Calculated properties

formula	space group	case	functional	remark	result
N2O adsorbed on hydroxylated monoclinic HfO2(-111), with 2.3 terminal OH and 2.3 bridging OH per nm²	-	coverage 0.76 per nm², intact	rev-vdW-DF2//r2SCAN+rVV10	not checked against measurements	adsorption energy (negative if bound) -0.46 eV
NH$_{3}$ adsorbed on the Cu (111) facet	-	-	r2SCAN+rVV10//rev-vdW-DF2	the same calculation in rev-vdW-DF2 missed its lab check	adsorption energy E$_{ads}$ (negative = bound) -0.82 eV
NiSi2	Fm-3m	off-center H on Ni's site	r²SCAN	the real crystal may never be dilute in its defects	Ω$_{rel}$ (supercell size: 192 sites) -1.1 Å3; separation between the defect atom and its nearest Si neighbour 1.66 Å; off-center displacement of the H defect atom 1.04 Å; Bader charge of the H defect atom -0.71 e
β-Si$_{3}$N$_{4}$(0001) with 6.0 surface NH$_{2}$ and 6.0 surface NH species per square nanometre	-	reaction N-H* + SiMe3(NEt2) → N-SiMe3* + HNEt2 (first ligand exchange), slab model with a 1.50 nm² lateral cell	r2SCAN+rVV10	this method missed its lab check on barriers; a higher saddle may lie on the way; the by-product is still bonded	reverse barrier from the adsorbed products 0.14 eV
free pair of neutral krypton and iodine atoms	-	vs. E$_{cm}$, classical scattering on the repulsive part of V(r), lowest state found	scalar-relativistic LDA	not checked against measurements	σ$_{m}$ at 100 eV 5.59 Å²; σ$_{m}$ at 300 eV 3.40 Å²; σ$_{m}$ at 1000 eV 1.84 Å²; σ$_{m}$ at 3000 eV 0.960 Å²
clean C54-TiSi$_{2}$(001)	-	B atom (bonded to 4 H and B) of intact adsorbed B2H6, adsorbate coverage of 0.64 per nm²	RPBE ΔSCF on r2SCAN+rVV10 geometries	not checked against measurements; the thin slab distorts; the surface is metastable, as it has a lower form; at best metastable, as a reacted form is lower; a charge-transfer final state, so the main line may lie higher	ΔBE(B 1s) vs. B bonded to 4 H and B in B$_{2}$H$_{6}$(g) after adding Φ of the adsorbate-free surface -3.64 eV
indium gallium zinc oxide	P2/m	indium monovacancy, Ga and Zn ordered in rows, charge -2, spin 1/2, on the In site with 6 O at a mean 2.19 Å, about Cs symmetry, nucleus: In with 6 O at 2.09 to 2.26 Å, 2.23 Å from the atom with the most spin, mean of 2 alike	r2SCAN on HSE06 geometries	the isotropic part lacks core polarization	¹¹⁵In isotropic hyperfine constant -78.9 MHz; b(¹¹⁵In) (A∥ = a + 2b) -2.38 MHz
Si(001)-2×1 with adsorbed H on all spectator sites	-	band of the antisymmetric C-H stretch of CH3 bonded to Ge (2 modes per cell) at the reacting site after the step SiH3CH3(g) → SiH3* + CH3* (at neighbouring atoms of two dimers in one row (bare Ge and bare Ge)), computational cell 2.4 nm² in area	PBEsol	not checked against measurements; the product may have lower forms; rough, from few k-points	IR intensity per cell summed over both in-plane directions 2.9 km/mol